Computed values

ordered MgS₀.₅Te₀.₅ (R3m, no. 160) was studied in r2SCAN, where its relative energy vs. the P3m1 polymorph equals 6.98 meV per atom. CuAu-I ordered In₀.₅Ga₀.₅As was studied in PBEsol, where its relative energy vs. the P3m1 polymorph equals -18.49 meV per atom. Zn2SeTe (I-42d) was studied in HSE06 (remark: doubtful: it includes the strain energy of another functional's geometry), where its relative energy vs. the P3m1 polymorph equals -19.11 meV per atom.